Simulation summary

compound, symmetry, theory, result
Cr12 Ga1 N6, R-3, PBEsol, computed VBM–CBM gap 0.00 eV
KBeHCl2, Pnma, r²SCAN, formation energy -1.43 eV/atom
Ba2 O6 Po1 Zr1, Fm-3m, r2SCAN with independent particles and HSE06's gap, ν_d 22.5; difference in optical absorption threshold between polarizations 0.00 eV; IPA optical dielectric constant 4.74; photovoltaic efficiency limit for an absorber thickness of 500 nm 0.0 %; absorption coefficient at 589 nm 0.00 per μm
Ag1 Ca2 O6 Ta1, P2_1/m, HSE06, computed smallest direct gap 1.87 eV
Al1 B2 Cr1 O6, R-3, HSE06, computed smallest direct gap 5.16 eV
Bi2 Fe4 O9, Pbam, r2SCAN+U, "r2SCAN+U BTE phonon MFP at 50% thermal conductivity accumulation at 300 K 67.3 nm; Γ_4ph/Γ_total of heat-carrying phonons at 300 K (r2SCAN+U, BTE) 13.0 %"
Ag1 Cd1 Rb1 Te2, Pnma, HSE06+D3, computed VBM–CBM gap 1.28 eV
ZnGa2SiAs4, I-42m, r²SCAN, computed VBM–CBM gap 1.28 eV